Calculations on Sn on In's site in Cu2In2TeS3 (space group C2) with r²SCAN with HSE06 band edges yield a zero-phonon line (ZPL) for hole capture at q = 0 of 0.85 eV, a lattice relaxation energy for hole capture by the 0 charge state of 0.37 eV, an average phonon energy for hole capture in charge state 0 of 17 meV, a lower bound on the Huang–Rhys factor S for hole capture in charge state 0 of 21.9, a classical barrier ΔE$_{b}$ for non-radiative hole capture in the 0 charge state of 0.16 eV and a peak photon energy emitted if hole capture by the 0 charge state is radiative of 0.49 eV.
With r2SCAN meta-GGA, we obtain for a dilute Ta dopant in monoclinic dicalcium ruthenate (Ca$_{2}$RuO$_{4}$) (space group #14) (remark: it replaces Ru) a dissolution enthalpy under solute-saturated conditions of 0.40 eV and a volume change of 4.6 Å³ per solute atom.